{"formula": "rutile GeO₂", "case": "Ni substituting for Ge, charge -2, spin 1, about D2h symmetry, nucleus: Ge with 6 O at 1.81 to 1.93 Å, 2.84 Å from the atom with the most spin, mean of 2 alike", "xc": "r2SCAN on HSE06 geometries", "remark": "the isotropic part lacks core polarization", "⁷³Ge Fermi contact hyperfine interaction [MHz]": 2.86, "⁷³Ge anisotropic hf coupling A_aniso (A∥ = A_iso + 2A_aniso) [MHz]": -0.07}
{"formula": "diamond-cubic Ge", "sg": "Fd-3m", "case": "P on Ge's site next to a vacancy of Ge, at the measured lattice, charge 0, spin 1/2, about Cs symmetry, nucleus: Ge with 3 Ge at 2.47 to 2.56 Å, 3.51 Å from the atom with the most spin, mean of 2 alike", "xc": "PBEsol on HSE06 geometries", "remark": "probably depends on the cell's size; sensitive to the k-mesh; the isotropic part lacks core polarization", "⁷³Ge Fermi contact hyperfine interaction [MHz]": -24.1, "⁷³Ge anisotropic hf coupling A_aniso (A∥ = A_iso + 2A_aniso) [MHz]": -1.47}
{"formula": "zinc-blende SiGe", "sg": "F-43m", "case": "Mn on Si's site, an ordered alloy, charge -1, spin 2, about Cs symmetry, nucleus: Ge with 3 Si at 2.37 to 2.38 Å and 1 Mn at 2.46 Å, 2.46 Å from the atom with the most spin", "xc": "HSE", "remark": "may be spin-contaminated; the isotropic part lacks core polarization", "⁷³Ge Fermi contact hyperfine interaction [MHz]": 5.05, "⁷³Ge anisotropic hf coupling A_aniso (A∥ = A_iso + 2A_aniso) [MHz]": -0.11}
{"formula": "m-ZrO₂", "case": "Ge substituting for Zr paired with Hf substituting for Zr, charge -1, spin 1/2, about C1 symmetry, nucleus: Ge with 3 O at 1.84 to 1.87 Å, part of the defect and with the most spin", "xc": "r2SCAN on HSE06 geometries", "remark": "this charge is never the stable one; the isotropic part lacks core polarization", "⁷³Ge Fermi contact hyperfine interaction [MHz]": -1032, "⁷³Ge anisotropic hf coupling A_aniso (A∥ = A_iso + 2A_aniso) [MHz]": -15.2}